Task: estimate the PBEsol+SOC result for MoRu (Pm-3m) (remark: doubtful).
Answer: total magnetic moment per atom 0.28 μB per atom

Q: What does HSE06 give for MgTa2Zr (P4mm)?
A: The theoretical energy band gap is 0.00 eV.

Task: estimate the r2SCAN result for TiPt4 (I4/m).
Answer: theoretical energy band gap 0.00 eV

Task: estimate the r2SCAN result for Al<sub>2</sub>Cu<sub>2</sub>PtRhTi<sub>2</sub> (P-4m2).
Answer: density 8.493 g/cm^3, mean nearest-neighbour distance 2.625 angstrom, a-axis length 4.294 angstrom, lattice parameter c 6.093 angstrom and ⟨d⟩ from the Rh site to its 8 NNs 2.620 angstrom

Q: What does PBEsol0 give for Si<sub>2</sub>Sn (I4<sub>1</sub>/amd) (+0.8% biaxial strain parallel to (110))?
A: The theoretical minimum vertical band gap is 1.171 eV.

Task: estimate the r2SCAN+rVV10 result for Hf<sub>2</sub>N<sub>6</sub>NbZr<sub>3</sub> (P-6m2).
Answer: density of states N(E) averaged over approximately E<sub>F</sub> ± 0.4 eV 0.282 states/eV per atom

Q: What does HSE06 give for CuMg<sub>3</sub>Pt<sub>2</sub> (P4/mmm)?
A: The density of states N(E) averaged over approximately E<sub>F</sub> ± 0.2 eV is 0.211 states/eV per atom.

Task: estimate the PET-MAD-S 1.6 (machine-learned potential) result for AsGa<sub>2</sub>InP<sub>2</sub> (I-4m2) (remark: without LO-TO splitting).
Answer: highest-frequency Γ mode without LO–TO splitting 344 cm^-1

Q: What does PBEsol give for AlIrMo<sub>4</sub>Nb<sub>2</sub> (Pm)?
A: The average volume per atom is 15.6 Å3/atom.

Task: estimate the PBEsol result for Ta2Nb2GeSi (P4mm).
Answer: frequency of the lowest Γ-point optical mode (negative values denote imaginary frequencies) 80.21 cm^-1

Task: estimate the MACE-MPA-0 (machine-learned potential) result for YAl3O6 (R-3).
Answer: ΔH<sub>f</sub> -3.14 eV/atom

Task: estimate the PBEsol result for AsInS<sub>4</sub>Zn (Imma).
Answer: Debye temperature (elastic) 312.0 K

Q: What does TM give for Ni3Sn (I4/mmm)?
A: The density of states N(E) averaged over approximately E<sub>F</sub> ± 0.4 eV is 0.938 states/eV per atom.

Q: What does PBEsol give for CaMg2Ni2 (I4/mmm)?
A: The elastic stiffness c33 is 103.2 GPa, the elastic stiffness c44 is 26.07 GPa, the Drude ħω_p (rms average over x, y and z) is 4.615 eV, the in-plane Drude plasma frequency is 4.107 eV, the Drude plasma frequency for light polarized along c is 5.491 eV and the orientationally averaged ρλ figure of merit is 13.10 10⁻¹⁶ Ω m².

Task: estimate the rMS-RPBEl result for PdAuCuZn (Pmmm).
Answer: density of states N(E) averaged over approximately E<sub>F</sub> ± 0.2 eV 0.186 states/eV per atom and Fermi-surface average of v<sub>F</sub> 7.363 10⁵ m/s

Task: estimate the TM result for PRbZn (P6<sub>3</sub>/mmc).
Answer: harmonic average of the effective mass of holes over crystal directions 0.202 m_e

Q: What does r2SCAN give for InGa5Sb6 (P3m1)?
A: The density is 5.534 g/cm^3, the mean nearest-neighbour distance is 2.674 angstrom, the a-axis length is 4.369 angstrom, the lattice parameter c is 21.68 angstrom and the ⟨d⟩ from the Sb site to its 4 NNs is 2.688 angstrom.

Q: What does r2SCAN+D3(BJ)-ATM give for La<sub>4</sub>O<sub>4</sub>Se<sub>3</sub> (Amm2)?
A: The ΔH<sub>f</sub> is -3.16 eV/atom.

Task: estimate the BEEF-vdW result for CPbSi<sub>8</sub> (R3m).
Answer: density of states N(E) averaged over approximately E<sub>F</sub> ± 0.2 eV 0.150 states/eV per atom

Q: What does rigid-ion Morse (force field) give for Ba3NiO4 (R-3c) (+1.2% uniaxial strain along [11-20])?
A: The frequency of the lowest Γ-point optical mode (negative values denote imaginary frequencies) is 40.03 cm^-1.

Q: What does PBEsol give for In<sub>3</sub>ScSe<sub>6</sub> (R3)?
A: The average volume per atom is 25.0 Å3/atom.

Q: What does r2SCAN give for AsCaMgPSr (Cmc2<sub>1</sub>)?
A: The frequency of the lowest Γ-point optical mode (negative values denote imaginary frequencies) is 82.87 cm^-1.

Task: estimate the MACE-MPA-0 (machine-learned potential) result for NbAu (P4/nmm).
Answer: frequency of the lowest Γ-point optical mode (negative values denote imaginary frequencies) 54.29 cm^-1

Q: What does HSE06 give for Al<sub>2</sub>CaO<sub>4</sub> (P2<sub>1</sub>/m)?
A: The theoretical energy band gap is 6.92 eV.

Q: What does LDA give for Nb3Rh2Pt (P4/mmm)?
A: The density of states N(E) averaged over approximately E<sub>F</sub> ± 0.2 eV is 0.856 states/eV per atom.

Task: estimate the BLYP result for BaZrIr (P4/nmm) (remark: doubtful: it relaxed to a cell whose proportions differ from the given one's by over 8%).
Answer: average volume per atom 31.4 Å3/atom

Task: estimate the PET-OMat-S (machine-learned potential) result for Mg2SeTe (R-3m) (+0.5% uniaxial strain along [1-100]).
Answer: strain energy E<sub>s</sub> 0.150 meV atom⁻¹ and uniaxial stress (+ tensile, − compressive) 0.418 GPa

Q: What does PBEsol give for AgAsCa (I4/mmm) (lattice parameters set to CaLiAs values)?
A: The density of states N(E) averaged over approximately E<sub>F</sub> ± 0.2 eV is 0.462 states/eV per atom.

Q: What does vdW-DF-cx give for F<sub>2</sub>O<sub>6</sub>P<sub>2</sub>Zr (P-3m1)?
A: The average volume per atom is 13.0 Å3/atom.

Task: estimate the PBEsol+U+SOC result for As<sub>2</sub>Ca<sub>2</sub>Mn<sub>3</sub>O<sub>2</sub> (I-4m2).
Answer: total magnetic moment per atom 0.53 μB per atom

Task: estimate the PBEsol result for CaLaAuZn (F-43m).
Answer: elastic stiffness c44 28.30 GPa, Drude ħω_p (rms average over x, y and z) 3.872 eV, orientationally averaged ρλ figure of merit 16.57 10⁻¹⁶ Ω m², isotropic Poisson ratio (VRH) 0.315, aggregate compressional wave velocity V<sub>P</sub> 3.487 km s⁻¹ and polycrystalline transverse sound velocity 1.813 km s⁻¹

Q: What does PET-OMat-S (machine-learned potential) give for Pb<sub>2</sub>SSe<sub>2</sub>Zn (P-3m1)?
A: The average volume per atom is 25.2 Å3/atom.